Calculated properties

[r²SCAN+rVV10 on rescaled PBEsol geometries] Fe (space group Im3̄m), (110) cleavage through a layer of substitutional Pd on Fe sites, 4.55 Pd per nm² or 1 per 4 primitive cells of the plane, neutral cell, cut between atomic planes 1.97 Å apart (remark: not checked against measurements): change in the work of rigid separation from the pure host value, per palladium atom = -0.60 eV, maximum traction under rigid separation (estimated at the PBEsol peak-traction opening) = 32.9 GPa, relative change in cohesive strength vs. the pure crystal (estimated at the separation where the PBEsol traction peaks) = -5.7 %